DFT results

* gaseous Sn(tBu), name: (tert-butyl)tin: CCSD(T)//ωB97X-D3(BJ) (remark: not checked against measurements) vertical ionization energy 6.60 eV, adiabatic ionization energy 6.55 eV, vertical electron affinity 0.99 eV, adiabatic electron affinity 1.12 eV, anion vertical detachment energy 1.12 eV
* 2H-moly disulfide, P substituting for S adjacent to H in an interstitial position (P_S–Hᵢ), 2H polytype, at the measured lattice, charge 0, C3v symmetry, local vibrational mode: the highest of 2, mainly a stretch of P-H: r2SCAN share of the mode's kinetic energy (on the defect's H) 0.97, share of the mode's kinetic energy (on the defect's P) 0.03, angle of the motion from the c axis (for the defect's H) 0 degrees
* unmodified copper (100), ordered monolayer of the alkyne C14H26 (R-C≡CH → RCC* + ½ H2, R = dodecyl), 4.51 molecules per nm², 2 per cell: rev-vdW-DF2 (remark: this kind of calculation missed its lab check) monolayer thickness (from the uncoated surface's top atom to the molecules', not counting H) 13.9 Å
* slab model of the tetragonal HfO₂ (110) surface (P42/nmc, free-standing, 8 cation layers), indexed on a 3.6 × 3.6 × 5.2 Å cell, in-plane lattice relaxed, with areas as cut, bare: r²SCAN+rVV10 (remark: not checked against measurements) lower principal in-plane strain from the bulk's lattice (positive if tensile) -2.05 %, higher principal in-plane strain from the bulk's lattice (positive if tensile) -0.51 %, energy gained by relaxing the in-plane lattice 17.0 meV per cation
* indium zinc oxide (amorphous, 5 In per 1 Zn), O atom (bonded to 4 In at 2.08 to 2.34 Å), defect-free, quenched sample 2: r2SCAN (remark: such values missed their lab check; a learned potential made the glass) quadrupole coupling C_Q of ¹⁷O 2.60 MHz, field-gradient asymmetry η 0.38
* a free-standing (111) film of 5 cation layers cut from cubic P-43m ZrO2, with 2 × (O replaced by 2 F) on each face per 45 Å² cell: r²SCAN+rVV10 (remark: not checked against measurements; the film left that phase as it relaxed, and what it became depends on the search) excess stress per face along the cell's 7.22 Å edge (positive if tensile) 1.91 N/m, excess stress per face perpendicular to the cell's 7.22 Å edge (positive if tensile) 2.09 N/m, magnitude of the shear excess stress per face along the cell's 7.22 Å edge 0.16 N/m
* an isolated pair of neutral Mn and Ta atoms, lowest electronic state found, head-on collision, by centre-of-mass energy: scalar-relativistic CCSD(T) (remark: not checked against measurements) distance of closest approach (at 300 eV) 0.834 Å, distance of closest approach (at 1000 eV) 0.631 Å, distance of closest approach (at 3000 eV) 0.4562 Å
* polar o-phase of Hf₀.₅Zr₀.₅O₂ (Pca2₁), (001) film at -3% biaxial strain, one quasi-random Hf16Zr16O64 cell, uniform polarization reversal with the polar and spacer layers swapping roles: LDA (remark: not checked against measurements) switching barrier 57.2 meV per formula unit, spontaneous polarization (half the charge switched along c) 64.9 μC/cm²
* clean 2×2-reconstructed AlN(0001) with aluminum adatoms, reaction H2O(g) → OH* + H* (dissociative adsorption; OH goes to the Al rest atom and H to the Al adatom) at an adatom and the nearest rest atom (bare Al and bare Al), 1.00 nm² cell: r²SCAN+rVV10 (remark: not checked against measurements) adsorption energy before reaction (negative if bound) -1.87 eV, reaction energy (from the separated reactants to the product) -2.76 eV
* Si–N bond cleavage in the silicon nitride cluster model Si(NH₂)₂F-NHSiH₃ by F⁻ with NH₄⁺ in aqueous solution, 3 further explicit waters, etchant at 1 mol/L, its parts already together, associative path: r²SCAN-D4/SMD//B3LYP-D4 (remark: this method missed its lab check; probably overstates the barrier, as another protonated group would leave first; ωB97M-V's Si-N barriers are far below those from measured etch rates) Gibbs energy barrier at 25 °C (largest rise from the reactants or any minimum reached first, even off the path) 39.4 kJ/mol, log10 of the Eyring rate per bond in s⁻¹ (25 °C, 1 mol/L of preassociated etchant) 5.9
* reactant-side complex in the gas-phase protolytic ligand exchange NbF₅ + CH₃CH(CH₃)OH → Nb(CH₃CH(CH₃)O)F₄ + HF, singlet: ωB97X-D3(BJ) H-F distance (bond that the reaction forms) 2.36 Å, H-F Mayer bond order (bond that the reaction forms) 0.00
* a-Al₂SiO₅, reaction Si-O + NH3 → Si-NH2 + H-O of one molecule with one Si-O bond, at one 1.61 Å bond picked for a low transition state, with the attacked Si bonded to 4 O, and the leaving O to 1 Si and 1 Al at an angle of 122° to the bond, in the product: r²SCAN+rVV10 (remark: a learned potential made the glass; other bonds change too; the attacked bond doesn't fully break) Bader charge of the attacked Si 3.24 e, Bader charge of the leaving O -1.49 e, Bader charge of the molecule's N -1.63 e, Bader charge of the transferred H 0.65 e
* vanadium disilicide (space group P6₂22, hexagonal), O atoms dispersed at random in the lattice interstices, 3.2 per 100 lattice sites, atoms at rest, averaged over directions: r²SCAN + Kubo-Greenwood on PBEsol geometries (remark: not checked against measurements; the host has few or slow carriers, so it may be off severalfold; the interstitials may not be on their most stable site; another site could change it twofold or more) residual resistivity 144 μΩ cm, residual resistivity per defect concentration 45 μΩ cm per % of sites
* NiGa₅ (space group I4/mcm, tetragonal), r2SCAN structure: LAK mean Fermi velocity 9.11 ×10⁵ m/s
* tantalum(IV) carbide (space group Fm3̄m, cubic), Li in an interstitial position (Liᵢ): r2SCAN (remark: not checked against measurements) solution energy (against bulk Li) 4.44 eV
* gaseous MoO(acac)⁻, singlet, anion of: (acetylacetonato)oxomolybdenum: ωB97X-D3(BJ) shortest Mo-O distance (center to ligand) 1.688 Å, longest Mo-O distance (center to ligand) 1.950 Å, smallest O-Mo-O angle 98 degrees, largest O-Mo-O angle 131 degrees